First-principles data

EAM (force field) gives Ag1 Ti4 (R-3m, #166) a shear modulus (Hill average) of 31.94 GPa, a Young's modulus (Hill average) of 86.38 GPa, an elastic constant C11 of 157.2 GPa, an elastic constant C12 of 75.27 GPa, an elastic constant C13 of 60.67 GPa and an elastic constant C33 of 169.4 GPa.
PET-OMat-S (machine-learned potential) predicts that silver tantalate (Pm-3m, #221) has a shear modulus (Hill average) of 82.91 GPa, a Young's modulus (Hill average) of 218.8 GPa, an elastic constant C11 of 400.1 GPa, an elastic constant C12 of 103.3 GPa, an elastic constant C44 of 54.97 GPa and a Poisson's ratio (Hill average) of 0.320.
r²SCAN predicts that Br2 I2 Na2 Zn1 (P1, #1) has a shear modulus (Hill average) of 2.34 GPa, a Young's modulus (Hill average) of 6.40 GPa, a Poisson's ratio (Hill average) of 0.364, a longitudinal speed of sound in a polycrystal of 1.820 km/s and a transverse speed of sound in a polycrystal of 0.841 km/s.
PET-MAD-S 1.6+D3(BJ) (machine-learned potential) gives Ag2 Al1 Ga1 S4 (I-4, #82) a shear modulus (Hill average) of 19.45 GPa, a Young's modulus (Hill average) of 53.10 GPa, an elastic constant C11 of 86.97 GPa, an elastic constant C12 of 59.30 GPa, an elastic constant C13 of 56.80 GPa and an elastic constant C33 of 73.21 GPa.
MACE-MPA-0 (machine-learned potential) predicts that Ru3 Ta2 V1 (P6_3/mmc, #194) has a shear modulus (Hill average) of 68.55 GPa, a Young's modulus (Hill average) of 189.7 GPa, an elastic constant C11 of 392.4 GPa, an elastic constant C12 of 219.6 GPa, an elastic constant C13 of 206.3 GPa and an elastic constant C33 of 397.7 GPa.
DFT-LDA predicts that HgZnTe2 (P63mc) has a shear modulus (Hill average) of 18.71 GPa, a Young's modulus (Hill average) of 49.85 GPa, an elastic constant C11 of 74.25 GPa, an elastic constant C12 of 38.88 GPa, an elastic constant C13 of 32.57 GPa and an elastic constant C33 of 89.68 GPa.
HSE gives MnNiS2O8 (P-3m1) a shear modulus (Hill average) of 39.00 GPa, a Young's modulus (Hill average) of 103.4 GPa, an elastic constant C11 of 196.2 GPa, an elastic constant C12 of 89.80 GPa, an elastic constant C13 of 60.27 GPa and an elastic constant C33 of 117.2 GPa.
SevenNet-l3i5 (machine-learned potential) predicts that Fe1 Mn1 O7 Sr3 (Cmmm, #65) has a shear modulus (Hill average) of 54.33 GPa, a Young's modulus (Hill average) of 140.7 GPa, a highest zone-centre vibration of the computed cell of 551.1 cm⁻¹, an energy relative to the I4mm order of -11.69 meV/atom, a Poisson's ratio (Hill average) of 0.295 and a longitudinal speed of sound in a polycrystal of 6.007 km/s.
HSE predicts that In1 Te4 Ti2 (P2/m, #10) has a shear modulus (Hill average) of 17.30 GPa, a Young's modulus (Hill average) of 43.06 GPa, a Poisson's ratio (Hill average) of 0.244, a longitudinal speed of sound in a polycrystal of 3.034 km/s, a transverse speed of sound in a polycrystal of 1.764 km/s and an elastic Debye temperature of 186.0 K.
MACE-MPA-0 (machine-learned potential) gives Cu1 Ni1 Si1 Sr1 (P6_3mc, #186) a shear modulus (Hill average) of 32.43 GPa, a Young's modulus (Hill average) of 83.30 GPa, an elastic constant C11 of 168.1 GPa, an elastic constant C12 of 62.99 GPa, an elastic constant C13 of 17.50 GPa and an elastic constant C33 of 91.03 GPa.
PET-MAD-S 1.6 (machine-learned potential) predicts that PdIn (Cmcm) has a shear modulus (Hill average) of 19.88 GPa, a Young's modulus (Hill average) of 56.08 GPa, a Poisson's ratio (Hill average) of 0.410, a longitudinal speed of sound in a polycrystal of 3.788 km/s, a transverse speed of sound in a polycrystal of 1.477 km/s and an elastic Debye temperature of 183.2 K.
PET-OMat-S (machine-learned potential) predicts that As1 Au1 C2 Zr4 (P-6m2, #187) has a shear modulus (Hill average) of 66.88 GPa, a Young's modulus (Hill average) of 174.3 GPa, an elastic constant C11 of 232.3 GPa, an elastic constant C12 of 91.80 GPa, an elastic constant C13 of 110.2 GPa and an elastic constant C33 of 239.8 GPa.
SevenNet-l3i5 (machine-learned potential) gives CsRbAu6Se4 (Cm) a shear modulus (Hill average) of 9.52 GPa, a Young's modulus (Hill average) of 25.90 GPa, a Poisson's ratio (Hill average) of 0.360, a longitudinal speed of sound in a polycrystal of 2.211 km/s, a transverse speed of sound in a polycrystal of 1.035 km/s and an elastic Debye temperature of 116.1 K.
EAM (force field) predicts that Ag1 Al1 Cu1 Ni1 (Pmmm, #47) (remark: doubtful: it relaxed to a cell whose proportions differ from the given one's by over 8%) has a shear modulus (Hill average) of 35.50 GPa, a Young's modulus (Hill average) of 96.88 GPa, a Poisson's ratio (Hill average) of 0.365, a longitudinal speed of sound in a polycrystal of 4.770 km/s, a transverse speed of sound in a polycrystal of 2.201 km/s and an elastic Debye temperature of 302.3 K.
r2SCAN+rVV10 gives C6 Fe1 P6 Sn2 (P-31m, #162) a shear modulus (Hill average) of 10.99 GPa, a Young's modulus (Hill average) of 29.14 GPa, a Poisson's ratio (Hill average) of 0.326, a longitudinal speed of sound in a polycrystal of 3.824 km/s and a transverse speed of sound in a polycrystal of 1.944 km/s.
MACE-MPA-0 (machine-learned potential) predicts that Mo1 Pt3 (P6_3/mmc, #194) has a shear modulus (Hill average) of 108.6 GPa, a Young's modulus (Hill average) of 287.0 GPa, an energy relative to the Pmmn structure of 46.62 meV/atom, a Poisson's ratio (Hill average) of 0.322, a longitudinal speed of sound in a polycrystal of 4.723 km/s and a transverse speed of sound in a polycrystal of 2.419 km/s.
MACE-MPA-0+D3(BJ) (machine-learned potential) gives As1 Ga1 H1 Rb1 (P6_3mc, #186) (lattice parameters set to RbAlAsH values) a shear modulus (Hill average) of 20.44 GPa, a Young's modulus (Hill average) of 51.43 GPa, an elastic constant C11 of 66.71 GPa, an elastic constant C12 of 29.61 GPa, an elastic constant C13 of 18.96 GPa and an elastic constant C33 of 54.17 GPa.